r2SCAN meta-GGA run on palladium dioxide (PdO2) [Pnnm, No. 58] finished: polaron-renormalized electron effective mass = 1.9 m₀, hole-polaron mass m_pol = 1.5 m₀